Computed values

H-covered Si(001)-2×1, strained by +3.0% in its plane, reaction H* + H* → H2(g) (recombinative desorption) at the two atoms of one dimer (Si-H and Si-H), 2.51 nm² cell by transition-state theory on r²SCAN+rVV10 (remark: this method missed its lab check on barriers) -> log10 k (k in s⁻¹) at 400 °C -6.1, log10 k (k in s⁻¹) at 600 °C -1.6, log10 k (k in s⁻¹) at 800 °C 1.2, log10 k (k in s⁻¹) at 1000 °C 3.2